Computed values

We ran rVV10 on In2TeS4 (space group C2/m) and found that its bulk modulus is 21 GPa. When InSr2Si (space group Amm2) is calculated with DFT (PBEsol), the volume is 31 Å³/atom. We ran DFT (PBEsol) on ZrSi2O6 (space group C2/m) and found that its shear modulus (Hill average) is 124.0 GPa, its Young's modulus (Hill average) is 315.0 GPa, its Poisson's ratio (Hill average) is 0.270, its longitudinal speed of sound in a polycrystal is 9.256 km/s and its transverse speed of sound in a polycrystal is 5.193 km/s. When Sc2CrN3 (space group I4/mmm) (on the lattice of Sc2TiN3) is calculated with MN15-L, the net magnetic moment is 0.5 μB/atom.